Simulation summary

Calculations on the gas-phase reaction CH2C(NH2)NH2 → CH2C(NH)NH2 + H with a collision-limit estimate on PBE0-D3(BJ) with Lindemann falloff (remark: not checked against measurements) yield a log₁₀ kub (s⁻¹), upper bound at T = 300 °C and p(N2) = 100 Pa of -14.5.